tetragonal strontium nickel oxide Sr<sub>3</sub>NiO<sub>4</sub> (#139); r²SCAN+U; E<sub>f</sub>: -2.42 eV atom⁻¹
triclinic gallium molybdenum selenide Ga<sub>2</sub>MoSe<sub>6</sub> (#1); r²SCAN+rVV10; E<sub>f</sub>: -0.52 eV atom⁻¹
orthorhombic B3 Lu1 O6 (#29); r2SCAN; E<sub>f</sub>: -2.90 eV atom⁻¹
Gd<sub>3</sub>Ga<sub>5</sub>O<sub>12</sub> garnet; r2SCAN; E<sub>f</sub>: -2.77 eV atom⁻¹
rhombohedral ordered Mg<sub>0.125</sub>Hg<sub>0.875</sub>Te (#160); r²SCAN+rVV10; E<sub>f</sub>: -0.27 eV atom⁻¹
orthorhombic intermetallic NiIr<sub>2</sub> (#71); r2SCAN; E<sub>f</sub>: -0.01 eV atom⁻¹
monoclinic neodymium palladium antimonide Nd<sub>2</sub>Pd<sub>3</sub>Sb<sub>4</sub> (#11); r²SCAN+rVV10; E<sub>f</sub>: -0.91 eV atom⁻¹
B-Nb2O5 (C2/c), no spin; r²SCAN+U+rVV10; E<sub>f</sub>: -2.97 eV atom⁻¹; vs experiment: Nb2O5 (phase not stated): formation enthalpy -462.96 kcal/mol (298 K)
TeS5 (C2); r²SCAN+rVV10; E<sub>f</sub>: 0.05 eV atom⁻¹
NdCu3Fe4O12 (Im-3); r²SCAN+U; E<sub>f</sub>: -1.62 eV atom⁻¹
rhombohedral As4 Ge1 Sn2 (#148); r²SCAN+rVV10; E<sub>f</sub>: 0.01 eV atom⁻¹
PdGaAl (P4/nmm); r2SCAN; E<sub>f</sub>: -0.54 eV atom⁻¹
YCrNbO7 (P-1); r²SCAN+rVV10; E<sub>f</sub>: -2.77 eV atom⁻¹
rhombohedral scandium gallium oxide ScGa<sub>3</sub>O<sub>6</sub> (#166); r2SCAN; E<sub>f</sub>: -2.45 eV atom⁻¹
BaSi6N8 (Imm2); r²SCAN+rVV10; E<sub>f</sub>: -1.38 eV atom⁻¹
triclinic strontium lanthanum arsenide Sr<sub>3</sub>La<sub>2</sub>As<sub>4</sub> (#1); r2SCAN; E<sub>f</sub>: -1.50 eV atom⁻¹
tetragonal Mo1 O4 Sb1 (#113); r²SCAN+U; E<sub>f</sub>: -1.83 eV atom⁻¹
Al4GeC2 (Cmcm); r2SCAN; E<sub>f</sub>: -0.03 eV atom⁻¹
monoclinic barium strontium germanide Ba<sub>2</sub>SrGe<sub>2</sub> (#15); r2SCAN; E<sub>f</sub>: -0.62 eV atom⁻¹
orthorhombic gallium hafnium tantalum nitride Ga<sub>2</sub>HfTaN<sub>5</sub> (#29); r2SCAN; E<sub>f</sub>: -1.05 eV atom⁻¹
orthorhombic tantalum silicide Ta<sub>4</sub>Si (#57); r2SCAN; E<sub>f</sub>: -0.30 eV atom⁻¹
rhombohedral Ge1 O7 V2 (#167); r²SCAN+rVV10; E<sub>f</sub>: -2.29 eV atom⁻¹
monoclinic titanium ruthenium oxide Ti<sub>2</sub>RuO<sub>5</sub> (#9); r²SCAN+U; E<sub>f</sub>: -2.60 eV atom⁻¹
orthorhombic hafnium aluminum carbide HfAlC (#51); r2SCAN; E<sub>f</sub>: -0.69 eV atom⁻¹
hexagonal intermetallic YCo (#194); r2SCAN; E<sub>f</sub>: -0.10 eV atom⁻¹
ZrO2 (C2/c), no spin; r2SCAN; E<sub>f</sub>: -3.58 eV atom⁻¹; vs experiment: ZrO2 (phase not stated): formation enthalpy -1080 kJ/mol (298 K)
triclinic gold tin molybdenum sulfide Au<sub>2</sub>SnMoS<sub>6</sub> (#1); r²SCAN+rVV10; E<sub>f</sub>: -0.45 eV atom⁻¹
MnTa19Nb4S16 (Pm); LDA; E<sub>f</sub>: -0.82 eV atom⁻¹
Ti5W3In2 (P4/nmm); r2SCAN; E<sub>f</sub>: -0.16 eV atom⁻¹
orthorhombic magnesium zinc telluride Mg<sub>2</sub>ZnTe<sub>3</sub> (#36); r2SCAN; E<sub>f</sub>: -0.89 eV atom⁻¹
rock-salt CaS; r2SCAN; E<sub>f</sub>: -2.46 eV atom⁻¹; vs experiment: formation enthalpy -482 kJ/mol (cubic)
CeMnCo4 (F-43m); r2SCAN; E<sub>f</sub>: -0.06 eV atom⁻¹